Computed values

phonons alone in r2SCAN, at 300 K run on hexagonal YZrNi2Si2 (P-6m2) finished: electron mean free path λ at 300 K (r2SCAN) = 7.8 nm